crystal; symmetry; theory; MFP below which phonons contribute 50% of κ_lat at 600 K (r²SCAN, BTE) [nm]; four-phonon contribution to the total scattering rate of heat-carrying phonons at 600 K (BTE, r2SCAN) [%]
Ca3Ga4O9; Cmm2; r²SCAN; 7.5; 24.0